Calculated properties

## K2AgP (Cmcm)
r²SCAN+rVV10 results
average Bader volume of K: 22.2 Å3
average Bader volume of Ag: 28.8 Å3
average Bader volume of P: 36.6 Å3

## monoclinic Sc₃Rh₇As₄ (scandium rhodium arsenide) (C2/m, monoclinic)
r2SCAN results
average Bader volume of Sc: 10.8 Å3
average Bader volume of Rh: 17.3 Å3
average Bader volume of As: 16.8 Å3

## LiTl2Pu3O12 (C2/m)
r²SCAN+U results
average Bader volume of Li: 3.0 Å3
average Bader volume of Tl: 34.6 Å3
average Bader volume of Pu: 13.2 Å3
average Bader volume of O: 15.6 Å3

## Li2Ni2PdO6 (C2/m)
r²SCAN+U results
average Bader volume of Li: 3.0 Å3
average Bader volume of Ni: 7.6 Å3
average Bader volume of Pd: 10.8 Å3
average Bader volume of O: 12.4 Å3

## ZrFeSi (P4/nmm)
r2SCAN results
average Bader volume of Zr: 14.9 Å3
average Bader volume of Fe: 12.5 Å3
average Bader volume of Si: 19.5 Å3

## monoclinic Sr₂Ir₂Ga₂B (strontium iridium gallium boride) (C2/m, monoclinic)
r2SCAN results
average Bader volume of Sr: 19.1 Å3
average Bader volume of Ir: 27.6 Å3
average Bader volume of Ga: 21.1 Å3
average Bader volume of B: 11.2 Å3

## triclinic C₉H₁₇B₉FeO₂ (P1̄, triclinic)
r²SCAN+rVV10 results
average Bader volume of Fe: 9.2 Å3
average Bader volume of H: 8.6 Å3
average Bader volume of B: 5.8 Å3
average Bader volume of C: 10.7 Å3
average Bader volume of O: 19.5 Å3

## orthorhombic Hf₃Pd₄Zn₄ intermetallic (Immm, orthorhombic)
r2SCAN results
average Bader volume of Hf: 14.5 Å3
average Bader volume of Pd: 19.4 Å3
average Bader volume of Zn: 14.2 Å3

## C7H7NS5 (P21/c)
r²SCAN+rVV10 results
average Bader volume of C: 10.0 Å3
average Bader volume of H: 6.1 Å3
average Bader volume of N: 23.6 Å3
average Bader volume of S: 25.7 Å3

## tetragonal ScCoSi₃ (scandium cobalt silicide) (I4mm, tetragonal)
r2SCAN results
average Bader volume of Sc: 11.1 Å3
average Bader volume of Co: 16.0 Å3
average Bader volume of Si: 15.1 Å3

## trigonal AsIrMgO₆ (P3̄1c, trigonal)
r2SCAN results
average Bader volume of Mg: 5.0 Å3
average Bader volume of Ir: 11.4 Å3
average Bader volume of As: 6.0 Å3
average Bader volume of O: 12.1 Å3

## hexagonal Ba₄F₆O (P6₃mc, hexagonal)
r2SCAN results
average Bader volume of Ba: 25.2 Å3
average Bader volume of O: 14.7 Å3
average Bader volume of F: 16.8 Å3